Calculated properties

r²SCAN run on Hf3Se (space group Cmcm, no. 63) finished: mass density = 12.76 g/cm^3, mean nearest-neighbor separation = 2.752 Å, a-axis lattice constant = 3.567 Å, lattice parameter b = 10.23 Å, lattice parameter c = 8.766 Å, average Hf-site bond length (first coordination sphere) = 3.055 Å